First-principles data

Calculations on interstitial Zn in WO3 in P21/c with DD-RSH-CAM (remark: a lower state may be missing; a less sure level; this method missed its lab check) yield a (2+/+) defect level above the top of the valence band of 3.48 eV and a (2+/+) defect level below the bottom of the conduction band of 0.39 eV.
Calculations on a nearest-neighbor H_{i}–V_{C} pair in 4H-silicon carbide (in its lowest form at each charge) with DFT (r2SCAN) (remark: not checked against measurements) yield a (+/0) defect level above the top of the valence band of 1.60 eV, a ∂(ε(+1/0) − E_VBM)/∂P of 0 meV/GPa and a pressure derivative of the (+1/0) level depth below the conduction-band minimum of 2 meV/GPa.
With rev-vdW-DF2, we obtain for Au substituting for Se in free-standing monolayer InSe (remark: the same atoms are lower as another defect; such values missed their lab check) a (+/0) defect level above the top of the valence band of 1.05 eV, a (+/0) defect level below the bottom of the conduction band of 0.41 eV and a (+1/0) charge transition level relative to the vacuum level of -5.11 eV.
With r2SCAN+rVV10 on r2SCAN geometries, we obtain for an additional Zn atom in phosphosilicate glass (PSG) containing one P atom for every eight Si atoms (mean over cells' lowest sites) (remark: not checked against measurements; the glass is a bond-switching model) a (2+/+) defect level above the top of the valence band of 2.47 eV and a (+/0) defect level above the top of the valence band of 2.50 eV.
With hybrid DFT (HSE06), we obtain for Cu_{Y} in cubic yttria (on the 8a site with 6 O neighbours at a mean 2.28 Å) (remark: less sure for a partly filled d or f shell; a charge may not be stable; the carriers may be the host's own; the host's gap may be too narrow; this method missed its lab check) a (2+/+) defect level above the top of the valence band of 0.45 eV and a (2+/+) defect level below the bottom of the conduction band of 5.20 eV.
With DD-r2SCAN, we obtain for Cl_{Si} in Si (silicon) (net spin 0 μB at charge +1 and 1 μB at charge 0) (remark: the spin is unsure; may be a broken-symmetry spin state) a (+/0) defect level above the top of the valence band of 0.66 eV and a (+/0) defect level below the bottom of the conduction band of 0.49 eV.
With r2SCAN+rVV10 with HSE06 band edges, we obtain for La_{Mo} in 2H-molybdenum diselenide (remark: the carriers may be the host's own; not converged with the cell's size; less sure for a partly filled d or f shell; this method missed its lab check) a (0/−) defect level above the top of the valence band of 0.43 eV and a (0/−) defect level below the bottom of the conduction band of 0.96 eV.
With hybrid DFT (HSE06), we obtain for Ba_{In} in InAs (indium(III) arsenide) (remark: not converged with the cell's size; spin-orbit coupling matters here, and is left out; this method missed its lab check) a (+/0) defect level above the top of the valence band of 0.22 eV and a (+/0) defect level below the bottom of the conduction band of 0.21 eV.
Calculations on As on Ga's site in beta-Ga2O3 in C2/m (on the 4i site with 6 O neighbours at a mean 2.00 Å) with hybrid DFT (HSE06) (remark: the host's gap may be too narrow) yield a (2+/0) defect level above the top of the valence band of 2.92 eV and a (2+/0) defect level below the bottom of the conduction band of 1.31 eV.
Calculations on interstitial O in amorphous In-Ga-Zn oxide (In:Ga:Zn = 1:2:1) (at a site where it rests at charge 0 as a peroxide ion, with O bonded to Zn at 2.03 Å, In at 2.17 Å, and O bonded to In at 2.18 Å, In at 2.25 Å, In at 2.52 Å) with DFT (r2SCAN) (remark: a learned potential made the glass; not checked against measurements, and a related check on crystals missed; one site in one model) yield a (0/2−) defect level above the top of the valence band of 0.36 eV.
With DD-r2SCAN, we obtain for F on O's site next to interstitial H in θ-Al2O3 in C2/m (in its lowest form at each charge) (remark: not checked against measurements) a (0/2−) defect level above the top of the valence band of 7.92 eV, a ∂(ε(0/-2) − E_VBM)/∂P of 15 meV/GPa and a pressure derivative of the (0/-2) level depth below the conduction-band minimum of 30 meV/GPa.
With hybrid DFT (HSE06), we obtain for Mo_{i} in CuAu-I Ga0.5Al0.5As (an ordered alloy) (remark: a lower state may be missing; less sure for a partly filled d or f shell; this method missed its lab check) a (2+/+) defect level above the top of the valence band of 0.39 eV, a (2+/+) defect level below the bottom of the conduction band of 1.46 eV, a (+/0) defect level above the top of the valence band of 0.91 eV and a (+/0) defect level below the bottom of the conduction band of 0.94 eV.
Calculations on Co_{i} in monoclinic hafnia (in its lowest form at each charge) with DFT (r2SCAN) (remark: not checked against measurements) yield a (2+/+) defect level above the top of the valence band of 2.35 eV, a ∂(ε(+2/+1) − E_VBM)/∂P of 5 meV/GPa and a pressure derivative of the (+2/+1) level depth below the conduction-band minimum of 0 meV/GPa.
With r2SCAN+rVV10, we obtain for Sb_Sn defect in a free-standing 1T-SnS2 monolayer (remark: such values missed their lab check) a (+/0) defect level above the top of the valence band of 1.04 eV, a (+/0) defect level below the bottom of the conduction band of 0.91 eV, a (+1/0) charge transition level relative to the vacuum level of -6.07 eV, a (0/−) defect level above the top of the valence band of 1.67 eV, a (0/−) defect level below the bottom of the conduction band of 0.28 eV and a (0/-1) charge transition level relative to the vacuum level of -5.44 eV.
Calculations on an additional thallium atom in the amorphous Si3N4 matrix (mean over cells' lowest sites) with DD-PBE0 on r2SCAN geometries (remark: not checked against measurements; a learned potential made the glass; the guest binds to a flaw of the glass in some cells; charge or spin leaves the guest in some cells) yield a (3+/+) defect level above the top of the valence band of 0.73 eV.
With r2SCAN+rVV10+SOC, we obtain for an adjacent V_Mo–H_ad pair in a free-standing 2H-MoS2 monolayer (remark: such values missed their lab check) a (+/0) defect level above the top of the valence band of 0.09 eV, a (+/0) defect level below the bottom of the conduction band of 1.64 eV, a (+1/0) charge transition level relative to the vacuum level of -6.03 eV, a (0/−) defect level above the top of the valence band of 1.05 eV, a (0/−) defect level below the bottom of the conduction band of 0.68 eV and a (0/-1) charge transition level relative to the vacuum level of -5.08 eV.